{"compound": "monoclinic HfO2", "space_group": "P21/c", "system": "W on Hf's site, net spin 0 μB at charge +2 and 1 μB at charge +1", "method": "DD-r²SCAN", "remark": "the host also self-traps holes; such barriers missed their lab check, and real ones can be far lower", "hole capture barrier Eb (classical, CCD, initial charge state q = +1) [eV]": 1.48, "Marcus barrier for valence-band hole capture by the +1 charge state [eV]": 1.22}